First-principles data

DFT-r2SCAN predicts that BeCdSn2SbAs3 (Cm) has a minimum first-shell coordination distance d_min of Sb of 2.450 Å and a largest Sb–ligand distance in the first coordination shell of 2.450 Å.
r2SCAN+D3(BJ) gives BiSbSe2Te (P21/m) a minimum first-shell coordination distance d_min of Sb of 2.661 Å and a largest Sb–ligand distance in the first coordination shell of 2.760 Å.